- TiVSi2 in Cmmm, at 4 GPa: LAK calculated band gap 0.00 eV